DFT results

[r2SCAN ΔSCF on r2SCAN+rVV10 geometries] bare a-InGaZnO4 surface, surface Ga atom (bonded to 3 O, and to Cl of the adsorbate; 1.9 Å below the adsorbate-free surface's top heavy atom) beside reacted SiH2Cl2 (split into ClH2Si (on O and Zn) and Cl (on Ga)), at a coverage of 0.86/nm² (remark: its lab check passed, but had no case like this; one small patch, and a learned potential made the glass; its calibration, in a metal, may not carry over; other products may be lower): core-level Ga 2p3/2 binding energy (from the vacuum level of the adsorbate-free surface, calibrated to one measured line) = 1123.33 eV
[HSE06 ΔSCF on r2SCAN+rVV10 geometries] (10-10)-oriented GaN whose outermost Ga atoms each carry one OH and whose outermost N atoms each carry one H, surface Ga atom (bonded to 4 N; 2.6 Å below the surface's top heavy atom; one of 6 alike) (remark: its lab check passed, but had no case like this; its calibration, in a metal, may not carry over): core-level Ga 2p3/2 binding energy (from the vacuum level, calibrated to one measured line) = 1122.46 eV